Calculated properties

formula & symmetry & case & method & remark & result \\
\hline
B$_{4}$CoFe$_{2}$Ni & Pm & +3% biaxial strain in the (010) plane & PBEsol & doubtful & elastic strain energy 16.64 meV/atom \\
ZrMoC2 & P4/mmm & +0.75% uniaxial strain along [001] & PET-OMAD-S (machine-learned potential) & - & elastic strain energy 1.096 meV/atom; σ (uniaxial, tension positive) 3.949 GPa \\
ScZr2C3 & I4/mmm & +3% biaxial strain in the (110) plane & CHGNet 0.3.0 (machine-learned potential) & - & elastic strain energy 20.43 meV/atom; avg. in-plane stress (+ = tension) 8.060 GPa \\
Al$_{2}$N$_{4}$ScY & P2/m & -4.5% biaxial strain in the (010) plane, other dimensions held & PBEsol & - & elastic strain energy 80.12 meV/atom; avg. in-plane stress (+ = tension) -29.68 GPa \\
CdZnSeTe & Pm & +2% biaxial strain in the (001) plane, other dimensions held & PET-MAD-S 1.6+D3(BJ) (machine-learned potential) & - & elastic strain energy 7.289 meV/atom; avg. in-plane stress (+ = tension) 1.992 GPa \\
211 MAX phase AlCZr$_{2}$ & - & -3% biaxial strain in the (0001) plane, other dimensions held & MACE-MPA-0 (machine-learned potential) & - & elastic strain energy 30.66 meV/atom; avg. in-plane stress (+ = tension) -9.884 GPa \\
indium monoselenide (InSe) & - & ultrathin sheet, -0.5% biaxial strain in its plane & PBE & - & elastic strain energy 0.618 meV/atom; average in-plane stress (tensile positive) -0.331 N/m \\
Si$_{9}$Sn & R3m & +2.25% shear strain between [11-20] and [0001] & GFN1-xTB (tight binding) & - & elastic strain energy 1.218 meV/atom; shear stress τ 0.754 GPa \\
AlN$_{4}$Sc$_{3}$ & P4/mmm & +1.2% uniaxial strain along [110] & PET-OMAD-S+D3(BJ) (machine-learned potential) & - & elastic strain energy 1.864 meV/atom; σ (uniaxial, tension positive) 4.686 GPa \\
YInN2 & P4/nmm & -0.8% uniaxial strain along [110] & PBE & - & elastic strain energy 0.629 meV/atom; σ (uniaxial, tension positive) -1.720 GPa \\
spinel zinc gallate & Fd-3m & +2% uniaxial strain along [111] & MACE-MPA-0 (machine-learned potential) & - & elastic strain energy 3.355 meV/atom; σ (uniaxial, tension positive) 4.994 GPa \\
MgO$_{2}$Zn & Pmc2$_{1}$ & +1.6% uniaxial strain along [100], other dimensions held & PET-MAD-S 1.6 (machine-learned potential) & - & elastic strain energy 1.883 meV/atom; σ (uniaxial, tension positive) 3.166 GPa \\
Ba2SrTi3O9 & Amm2 & -0.8% biaxial strain in the (001) plane & rigid-ion Morse (force field) & doubtful & elastic strain energy 1.769 meV/atom; avg. in-plane stress (+ = tension) -2.861 GPa \\
GeO$_{8}$Si$_{3}$ & Immm & +2.25% biaxial strain in the (001) plane, other dimensions held & PBE & - & elastic strain energy 19.19 meV/atom; avg. in-plane stress (+ = tension) 15.21 GPa \\
Ge$_{2}$SSe$_{3}$Sn$_{2}$ & R-3m & +1.6% biaxial strain in the (0001) plane & PET-MAD-S 1.6 (machine-learned potential) & - & elastic strain energy 3.042 meV/atom; avg. in-plane stress (+ = tension) 1.248 GPa \\
gray selenium (Se) & - & -4.5% uniaxial strain along [1-100] & PBE+D3(BJ) & - & elastic strain energy 4.214 meV/atom; σ (uniaxial, tension positive) -1.210 GPa \\